Calculated properties

bare RuAl (110) substrate, surface Al atom (bonded to 6 Ru and 3 Al, and to F of the adsorbate; level with the adsorbate-free surface's top heavy atom; one of 3 alike) beside reacted SF4 (split into FS (on Ru), F (on Al) and 2 × F (on Al and Ru)), coverage = 1.00/nm2
functional: r2SCAN+rVV10
remark: other products may be lower
shortest Al–Ru bond: 2.47 angstrom
length of the longest aluminum–ruthenium bond: 2.70 angstrom
shortest Al-Al bond distance: 2.90 angstrom
longest Al-Al bond distance: 2.99 angstrom
r(Al_surf–F_ads): 1.77 angstrom